Simulation summary

Crystal & Space group & Functional & Volume [Å³ per atom] \\
\hline
LaN$_2$ & Fm$\bar{3}$m, no. 225 & DFT (PBEsol) & 15.9 \\
WMoO$_6$ & P4mm, no. 99 & DFT (PBEsol) & 13.9 \\